Simulation summary

1. tetragonal Co1 Lu1 Mn1 Si2 [I4̄m2, no. 119], neutral vacancy on the Co sublattice, supercell size: 25 atoms: PBE density of states within about 0.4 eV of the Fermi level 0.729 states/eV per atom, spin polarisation near the Fermi level -27.56 %, net spin moment of the cell 11.28 μB, largest spin moment on one atom 1.966 μB